Crystal & Space group & System & Method & Remark & Result & measured \\
\hline
ordered Sn$_{0.5}$Si$_{0.5}$O$_{2}$ & F$\bar{4}$3m & in the unit cell of GeSiO$_{4}$ & DFT (PBEsol) & doubtful & hole mass (harmonic mean over directions) 3.390 m_e & - \\
Sc$_{2}$In$_{2}$AlN$_{5}$ (scandium indium aluminum nitride) & R3m & - & DFT (PBE) & - & hole mass (harmonic mean over directions) 0.564 m_e & - \\
10H-SiC & P3m1 & +2% uniaxial strain along [0001], other dimensions held & DFT (PBEsol) & - & hole mass (harmonic mean over directions) 0.700 m_e; energy relative to the unstrained cell 6.645 meV/atom; uniaxial stress, positive in tension 10.45 GPa & unstrained SiC (phase not stated): hole mass 1 m_e \\
BaSrPb2O6 & Imm2 & +1.5% shear strain between [100] and [010] & DFT (PBEsol) & doubtful & hole mass (harmonic mean over directions) 0.946 m_e & - \\
YSc2GaN4 & Cm & on the lattice of YSc2InN4 & DFT (PBEsol) & - & hole mass (harmonic mean over directions) 0.642 m_e & - \\
K$_{2}$Na$_{3}$Ag$_{3}$Se$_{4}$ (potassium sodium silver selenide) & Cm & - & DFT (PBEsol) & doubtful & hole mass (harmonic mean over directions) 0.827 m_e & - \\
LiGeNbO$_{5}$ & Pnma & -1.5% [100] uniaxial strain, lateral dimensions fixed & DFT (PBE) & - & hole mass (harmonic mean over directions) 2.574 m_e; energy relative to the unstrained cell 1.518 meV/atom; uniaxial stress, positive in tension -2.194 GPa & - \\
NaAlSi$_{2}$O$_{6}$ jadeite & - & - & mBJ & doubtful & hole mass (harmonic mean over directions) 3.663 m_e & - \\
ordered Sc$_{0.5}$Ga$_{0.5}$N & P3m1 & +2% biaxial strain parallel to (11$\bar{2}$0) & DFT (PBE) & doubtful & hole mass (harmonic mean over directions) 1.007 m_e & - \\
Zn4S3Te & Cm & - & DFT (PBEsol) & doubtful & hole mass (harmonic mean over directions) 0.324 m_e & - \\
ordered AlP$_{0.6}$Sb$_{0.4}$ & R3m & - & DFT (PBE) & doubtful: the gap is so narrow that the bands may be inverted & hole mass (harmonic mean over directions) 0.278 m_e & - \\
La$_{3}$TaO$_{7}$ (lanthanum tantalum oxide) & C222$_{1}$ & in the unit cell of Y$_{3}$TaO$_{7}$ & DFT (PBEsol) & - & hole mass (harmonic mean over directions) 2.342 m_e & - \\
wurtzite aluminum antimonide & P6$_{3}$mc & - & DFT (PBEsol) & - & hole mass (harmonic mean over directions) 0.208 m_e & AlSb (F-43m): hole mass 0.4 m_e \\
MgCd$_{2}$ZnS$_{4}$ (magnesium cadmium zinc sulfide) & P3m1 & [1$\bar{1}$00] axis strained uniaxially by +2% & BLYP & - & hole mass (harmonic mean over directions) 0.497 m_e & - \\
ordered GeS$_{0.125}$Se$_{0.875}$ & Cm & +2.4% biaxial strain parallel to (001) & DFT (LDA) & doubtful & hole mass (harmonic mean over directions) 0.456 m_e & - \\
MoWSSe3 & P3m1 & -1.5% uniaxial strain along [0001] & rev-vdW-DF2 & - & hole mass (harmonic mean over directions) 0.850 m_e; energy relative to the unstrained cell 0.906 meV/atom; uniaxial stress, positive in tension -0.857 GPa & - \\
LuAl$_{3}$O$_{6}$ (lutetium aluminum oxide) & R3 & +1.6% [1$\bar{1}$00] uniaxial strain, lateral dimensions fixed & DFT (PBE) & doubtful & hole mass (harmonic mean over directions) 2.443 m_e & - \\
InGaAl2O6 & R3 & -2.4% biaxial strain in the (0001) plane & DFT (LDA) & doubtful & hole mass (harmonic mean over directions) 2.971 m_e & - \\
Cs$_{2}$TaNbO$_{6}$ (cesium tantalum niobium oxide) & Pmm2 & - & DFT (r2SCAN) & doubtful & hole mass (harmonic mean over directions) 1.610 m_e & - \\
Ge4N4OS & Cm & +1% uniaxial strain along [010] & PBE+D3 & - & hole mass (harmonic mean over directions) 2.067 m_e & - \\
magnesium orthogermanate & P$\bar{3}$m1 & - & DFT (PBEsol) & - & hole mass (harmonic mean over directions) 5.385 m_e; shear modulus (Hill average) 62.74 GPa; Young's modulus (Hill average) 158.8 GPa; elastic constant C11 170.4 GPa; elastic constant C12 71.88 GPa & Mg2GeO4 (spinel, Fd-3m): shear modulus 110 GPa (single crystal, 298 K) \\
ZrTiO4 & Pmmm & - & GLLB-SC & - & hole mass (harmonic mean over directions) 2.857 m_e & - \\
InGa$_{3}$Al$_{2}$N$_{6}$ (indium gallium aluminum nitride) & Cm & - & RPBE & - & hole mass (harmonic mean over directions) 0.617 m_e & - \\
rocksalt cesium fluoride & - & - & DFT (PBEsol) & - & hole mass (harmonic mean over directions) 1.802 m_e & - \\